aluminum tetraoxycarbide [Cmc21], niobium substituting for aluminum (site 3 of 3), 12.5% Nb | DFT-PBEsol | net spin moment of the cell: 2 μB
Ti2Nb2In(110) surface [C2/m], 12.7 Å film | DFT-HSE06 (remark: doubtful: it includes the strain energy of another functional's geometry) | surface energy: 2.08 J/m²